Simulation summary

## Ti3NiRh2GaAl2 [No. 38]
r²SCAN results
elastic stiffness constant C11: 246 GPa
elastic stiffness constant C12: 118 GPa
elastic stiffness constant C13: 112 GPa
elastic stiffness constant C22: 284 GPa
elastic stiffness constant C23: 136 GPa
elastic stiffness constant C33: 282 GPa

## Ba2YCoO5 [No. 14]
r2SCAN+U results
density of states effective mass for electrons: 18 m_e
N_C (300 K): 1.8e+21 cm^-3
spacing of the two lowest conduction bands in the spin channel of the CBM: 0.00 eV
hole effective mass m_h*: 12 m_e
valence band DOS mass: 9.8 m_e
effective valence band density of states (300 K): 7.7e+20 cm^-3

## Ag2FeF5 [No. 71]
r2SCAN+U results
shear modulus μ: 20.9 GPa
Young's modulus: 56.8 GPa
ν: 0.36
crystallographic density D_x: 5.53 g/cm³
B: 59.2 GPa
universal anisotropy: 2.5

## TlCu(SO4)2 [No. 147]
HSE06 results
computed smallest valence-to-conduction band separation at the same k-point: 1.35 eV
computed band gap in the presence of spin-orbit coupling: 1.26 eV